First-principles data

We ran r2SCAN+rVV10 on LaNbS3 in Pnma and found that its density is 5.06 g/cm³, its energy above competing phases is 183 meV/atom and its cohesive energy is 5.86 eV/atom.

When YMo₅ in P6/mmm, no. 191 is calculated with r2SCAN meta-GGA, the net magnetic moment is 0.0 μB per atom.